Computed values

HISS run on As dangling bond (back-bonds to one As, one Ga and one In) near Al₂O₃ on In₀.₅Ga₀.₅As(001) with an As-terminated surface, 1.3 Å into the In0.5Ga0.5As from interface 1, the upper As-terminated (001) face of In0.5Ga0.5As against Al2O3, total charge -1, reaction: As-H + H in a bond of the channel → bare As + H2 (remark: one path at one site in one model; an end point may not be fully relaxed; may include a change elsewhere in the stack; the path dips below its start; the reactants have a lower arrangement; not checked against measurements) finished: activation energy of the forward reaction = 0.73 eV